Simulation summary

rev-vdW-DF2 gives the band of the rock of NH2 bonded to Ge (one mode per cell) at the reacting site after the step NH3(g) → NH2* + H* (at the two atoms of one dimer (bare Ge and bare Ge)) on Si(001)-(2×1) surface terminated with hydrogen except at the reaction site (computational cell 2.4 nm² in area) (remark: not checked against measurements; the product may have lower forms) an infrared intensity (per cell, field normal to the surface) of 0.0 km/mol. ωB97M-V//ωB97X-D3(BJ) gives the gas-phase dissociation W(NMe2)⁺ → W⁺ + NMe2 (remark: not checked against measurements) a dissociation energy at 0 K of 4.61 eV. transition-state theory on r2SCAN+rVV10 predicts that MoCl5 adsorbed on a full inhibitor layer of ethanol (bound by EtOH → C2H5O* + ½ H2; 4.7 per nm²), less one molecule per cell, on bare Cu(111) surface (1.48 nm² of surface per supercell) (remark: not checked against measurements; the inhibitors move aside, over an unknown barrier; with estimated vibrations) has a Arrhenius activation energy of molecular desorption (400 °C) of 3.81 eV, a log10 of the prefactor of molecular desorption in s⁻¹ (400 °C) of 17.7, a log10 of the rate constant of molecular desorption in s⁻¹ (250 °C) of -19.1, a log10 of the rate constant of molecular desorption in s⁻¹ (400 °C) of -10.9 and a log10 of the rate constant of molecular desorption in s⁻¹ (550 °C) of -5.7. r2SCAN + Landauer transport predicts that about 10 Å of melt-quenched Ti$_3$SiN$_4$ sandwiched between fcc Cu(111) contacts (lowest-energy of 3 small models, layers bottom-up, close-packed directions parallel, leads aligned) (remark: this method missed its lab check on sharp joins of pure metals; a learned potential made the glass) has a specific resistance of 5.24 fΩ m², a mean electron reflection probability of 85.4 % and a Landauer conductance per area of 0.1629 ×10¹⁵ S/m². r²SCAN predicts that Pca2₁ ZrO$_2$ with 3.12% Ba on cation sites, compensated by vacancies on 1.56% of O sites ((111) film, 0% biaxial strain, Zr$_{31}$BaO$_{63}$ SQS cell, homogeneous polarization switching via Pbcm with O crossing the cation planes) (remark: the same calculation in r2SCAN+rVV10 missed its lab check; real films switch at far lower fields) has an intrinsic coercive field from the path's steepest slope (forward) of 16.0 MV/cm and an intrinsic coercive field from the path's steepest slope (backward) of 14.8 MV/cm. RPBE ΔSCF on r2SCAN+rVV10 geometries predicts that a Cl atom (bonded to Si, and to W of the surface; one of 3 alike) of intact adsorbed SiHCl3 on pristine W(110) (adsorbed at a surface density of 0.88 × 10¹⁴ per cm²) (remark: not checked against measurements; at best metastable, as a reacted form is lower) has a core-level Cl 2p3/2 binding-energy shift (relative to Cl bonded to Si in gaseous SiHCl3, after adding the adsorbate-free surface's work function) of -1.10 eV. HSE06 on r2SCAN geometries predicts that a Zn atom (bonded to 5 O; 3.56 Å from the defect) at an O vacancy holding one H (charge +1; as H on metal; the missing O was bonded to 3 In; nearest metals In at 2.0 Å, In at 2.0 Å, In at 2.2 Å, Ga at 3.5 Å and Zn at 3.7 Å) in amorphous phase of In-Ga-Zn-O with 3:1:2 cation stoichiometry (remark: such values missed their lab check; a learned potential made the glass) has a quadrupole coupling C_Q of ⁶⁷Zn of 13.9 MHz. PBEsol with spin-orbit coupling gives SnS-structured monolayer SnTe (armchair strain: +4%, zigzag axis: fixed, ions relaxed, initial structure: polar) (remark: not checked against measurements) a valence band maximum relative to the vacuum above (at 0.80 of the way from Γ to X) of -4.113 eV and a conduction band minimum relative to the vacuum above (at 0.83 of the way from Γ to Y) of -3.665 eV. rev-vdW-DF2//r2SCAN+rVV10 predicts that the reaction O-H* + Ru(tmm)(CO)3 → O-Ru(CO)3(tmm·H)* (Ru(tmm)(CO)3 = tricarbonyl(trimethylenemethane)ruthenium) at a full inhibitor layer of aniline (bound by aniline + OH* → C6H6N* + H2O; 4.5 per nm²) on amorphous Al$_2$O$_3$ surface with an OH density of 7.2 nm⁻² (1.11 nm² of surface per supercell) (remark: not checked against measurements; from a constrained structure, not a true saddle; one patch of a glass that a learned potential made; the slab has a lower form) has a transition-state energy (relative to the separated reactants) of 8.28 eV, an activation barrier (from the adsorbed state) of 8.69 eV and a shift of the transition-state energy by the inhibitor (inhibited less uninhibited surface, each at its best site) of 7.58 eV. ωB97M-V//r2SCAN+rVV10 gives the reaction C4H9S* → C4H8 + S* + H* at a full inhibitor layer of butanethiol (bound by BuSH + OH* → C4H9S* + H2O; 2.7 per nm²) on amorphous TiO$_2$ surface with an OH density of 4.1 nm⁻² (1.46 nm² of surface per supercell) (remark: r2SCAN+rVV10 missed its lab check on layers' densities and losses; one patch of a glass that a learned potential made; other bonds change too) a reaction energy (to the adsorbed products) of 1.23 eV, a reaction energy (to the separated products) of 1.94 eV and a desorption energy of the gaseous product of 0.71 eV. ωB97M-V//ωB97X-D3(BJ) predicts that gaseous NH2Br (name: bromoamine) has a vertical ionization energy of 9.99 eV. PBEsol (partly with r2SCAN force constants) + T-matrix and Boltzmann transport predicts that Co on Ga's site in zinc-blende GaAs [F-43m] (charge -1, 3 unpaired electrons, no free-carrier scattering, 1e20 defects/cm³, 300 K, relaxation-time approximation) (remark: the same calculation in r2SCAN missed its lab check on dopants that give free carriers; the defect's scattering is probably a little low; leaves out scattering by the defect's spin or reorientation; the change in the bonds probably reaches beyond the atoms calculated) has a phonon frequency (below which 50% of the heat is carried) of 1.5 THz and a phonon mean free path (below which 50% of the heat is carried) of 230 nm. RPBE//rev-vdW-DF2 gives AlH2Cp adsorbed on Al-terminated γ-TiAl(110) (remark: the same calculation in rev-vdW-DF2 missed its lab check; a bond is so stretched that an adsorbate may be little more than its pieces; some starts fell apart, so it may be short-lived) a formation energy (against AlH2Cp(g)) of -1.33 eV and a formation energy (against Al(s), CH4(g) and H2(g)) of 5.83 eV. B3LYP-D4/C-PCM gives the third transition state in the aqueous cleavage of the Si-H bond of Si-H on the dimer of a nine-atom cage cut from Si(100) and capped with H (a cluster model of silicon) by OH⁻ (3 further explicit waters, etchant at 1 mol/L, associative path; at this point: H transfer) a Si-H distance (bond to the leaving group) of 3.366 Å and a magnitude of the imaginary frequency of 1071 cm-1. rev-vdW-DF2 predicts that Al(Me-amd)Cl2 adsorbed on Al-terminated RuAl(100) (Me-amd: N,N'-dimethylacetamidinate) has a C-C bond length within the adsorbate of 1.50 Å and a longest Al-Cl bond length within the adsorbate of 2.33 Å. HSE predicts that Nb on the Ga site (NbGa) in α-gallium(III) nitride (remark: a further charge may be stable) has a highest stable charge of 2 e and a lowest stable charge of 0.00 e. RPBE//rev-vdW-DF2 predicts that SiBr2Cl adsorbed on Si-terminated tetragonal WSi2(112) (remark: the same calculation in rev-vdW-DF2 missed its lab check) has a formation energy (against HCl(g), SiH4(g), HBr(g) and H2(g)) of -2.63 eV. PBE0-D3(BJ)//ωB97X-D3(BJ) predicts that the gas-phase ion-pair formation e⁻ + SiF4(thf) → SiF4⁻ + THF⁺ + e⁻ (thf: tetrahydrofuran) (remark: not checked against measurements) has a thermochemical threshold energy at 0 K of 9.49 eV. LAK + Boltzmann transport with a constant mean free path gives A15 IrV$_3$ (relaxed using the r2SCAN functional) (remark: the same calculation in r2SCAN missed its lab check; the mean Hall coefficient's sign depends on the scattering that is assumed) an ordinary weak-field Hall coefficient at 295 K (negative if electron-like) of -0.738 ×10⁻¹⁰ m³/C. r2SCAN+rVV10 predicts that one Pt atom on free-standing monolayer 1T-PtS2 with one S vacancy in the upper face (remark: not checked against measurements) has a barrier to pass through the sheet from where it lands (from above) of 3.85 eV and a barrier to pass through the sheet from where it lands (from below) of 1.89 eV. r2SCAN with HSE06 band edges predicts that Au on Ge's site in zinc-blende GeSi [F-43m] (in the growth that favours it most, with chemical potentials relative to the elements of -0.02 eV for Au and 0 eV for Ge) (remark: the defect may not keep this charge in a larger cell; not checked against measurements) has a formation energy with Fermi level at valence band top (charge -3) of 4.64 eV. ωB97M-V/C-PCM//B3LYP-D4 gives the aqueous reaction PH(O)(OCH$_2$CH$_3$)-OCH$_2$CH$_3$ + H$_3$O⁺ (acid hydrolysis of the P-O bond) (associative pathway, 3 additional explicit waters, etchant concentration 1 mol/L) (remark: this method missed its lab check; a structure keeps a stray imaginary mode; probably too high, as the hydronium must stay beside the bond) a Gibbs energy of the product complex relative to the separated reactants (25 °C) of 20.9 kJ/mol. LAK on r2SCAN geometries gives an In atom (bonded to 5 O; to 6 O without the defect; 2.47 Å from the defect) at an O vacancy (charge +2; the missing O was bonded to 1 In, 1 Ga and 1 Zn; nearest metals Ga at 2.3 Å, In at 2.5 Å, Zn at 2.7 Å, Ga at 2.7 Å and Ga at 3.2 Å) in amorphous form of InGaZnO$_4$ (remark: such values missed their lab check, which had only other elements; a learned potential made the glass) a quadrupole coupling C_Q of ¹¹⁵In of -157 MHz. r²SCAN predicts that an O atom (bonded to 3 Ga; 2.75 Å from the defect) at an O vacancy (charge +2; the missing O was bonded to 1 In, 2 Ga and 1 Zn; nearest metals Ga at 2.1 Å, Ga at 2.2 Å, In at 2.7 Å, Ga at 3.0 Å and Zn at 3.1 Å) in amorphous In-Ga-Zn oxide (In:Ga:Zn = 2:1:1) (remark: not checked against measurements; a learned potential made the glass; includes a lasting rearrangement of the glass; without the cell's charged background, about 0.2 eV higher per unit of positive charge; with the core hole its sign may differ) has an initial-state O 1s binding-energy shift (relative to its element's mean in the defect-free film) of 0.63 eV and an initial-state O 1s binding-energy shift (relative to the same atom without the defect) of 0.24 eV. GGA-PBEsol predicts that monoclinic P21/c ZrO$_2$ co-doped with Sc (12.5%) and Nb (12.5%) on the cation sublattice (0 GPa, Zr$_{24}$Sc$_4$Nb$_4$O$_{64}$ quasirandom supercell, single configuration) has a mean static permittivity (at fixed strain) of 22.0, a lowest principal static permittivity (at fixed strain) of 17.7, a middle principal static permittivity (at fixed strain) of 23.1 and a highest principal static permittivity (at fixed strain) of 25.3. r2SCAN+rVV10//rev-vdW-DF2 gives *TiF$_2$ → *TiF + *F on the Si/Ti-terminated Ti$_5$Si$_3$(0001) facet (remark: this method puts whole depositions too far uphill; run without spin, with rev-vdW-DF2's change with spin added; the program warned about an electronic state) a reaction energy (each species adsorbed separately) of -0.31 eV. transition-state theory on rev-vdW-DF2//r2SCAN+rVV10 gives the reaction C2H3O2* + NH3 → AcOH + NH2* at a full inhibitor layer of acetic acid (bound by AcOH + OH* → C2H3O2* + H2O; 3.4 per nm²) on amorphous SiO2 with 4.1 OH per nm² (1.45 nm² cell, gas at 10 Pa) (remark: r2SCAN+rVV10 missed its lab check on layers' densities and losses; a higher saddle may lie on the way; one patch of a glass that a learned potential made; the loss may only thin the layer; the slab has a lower form) a log10 of the net rate per site in s⁻¹, ignoring competing reactions (150 °C) of -3.5, a log10 of the net rate per site in s⁻¹, ignoring competing reactions (250 °C) of -2.9, a log10 of the net rate per site in s⁻¹, ignoring competing reactions (350 °C) of -2.4 and a log10 of the net rate per site in s⁻¹, ignoring competing reactions (450 °C) of -2.1. rev-vdW-DF2 gives the reaction CN* → C* + N* on Si-terminated NbSi$_2$(10$\bar{1}$2) (remark: the surface itself rearranges; a much lower path may exist) a C-N distance in the transition state (breaking bond) of 1.86 Å, a magnitude of the transition state's imaginary frequency (rigid slab) of 439 cm-1, a net Bader charge on the adsorbate in the transition state of -3.04 e and a zero-point correction to the forward barrier of -0.07 eV. RPBE//rev-vdW-DF2 gives an adsorbed layer of SiF on Si-terminated NiSi$_2$(111) (slab area 1.15 × 10⁻¹⁴ cm² per cell) (remark: not checked against measurements; the surface itself rearranges) a mean formation energy per adsorbate (11.3 per nm², against HF(g), SiH4(g) and H2(g)) of -0.66 eV. rev-vdW-DF2 gives Co/Si-terminated CoSi(100) with one Si atom 0.6 Å below the surface replaced by Ta (remark: this method missed its lab check on pure metals; the clean slab may be magnetic) a substitution energy (Ta taken from solid Ta, Si returned to solid Si) of 0.84 eV. HSE06+rVV10 on r2SCAN+rVV10 geometries gives one Zn atom on free-standing monolayer h-BN with a six-atom hole (one ring) (remark: the same calculation in r2SCAN+rVV10 missed its lab check) a binding energy (at its deepest site, against the free atom, positive if bound) of 2.44 eV and an energy relative to an adatom on the pristine sheet (at its deepest site) of -2.30 eV. B2GP-PLYP-D3(BJ)//ωB97X-D3(BJ) gives the dissociation of gaseous PH$_2$(SH) into PH$_2$ and SH (remark: not checked against measurements) a bond dissociation energy at 0 K of 2.71 eV.